Calculated properties

ZnAgCu (I4mm, No. 107) by HSE06 hybrid DFT -> volume 14.7 Å³/atom